Calculated properties

| crystal | symmetry | theory | remark | formation energy per atom [eV per atom] |
|---|---|---|---|---|
| LiAg₂NbSeS₃ | #8 | PBEsol | - | -0.68 |
| La2GaTe | Cmcm | LDA | doubtful: it includes the strain energy of another functional's geometry | -1.04 |
| Cd₃SeTe₂ | #156 | PBEsol | - | -0.43 |
| TeSe₃O | #1 | PBEsol | - | -0.21 |
| LiSn₂Cl₅ | #1 | LDA | doubtful: it includes the strain energy of another functional's geometry | -1.34 |
| MgIn₂S₄ | #82 | LDA | - | -0.92 |
| TiRhCuPb | #216 | MACE-MPA-0 (machine-learned potential) | - | -0.13 |
| Mn₂Co₃In | #65 | PET-OMat-S (machine-learned potential) | - | 0.05 |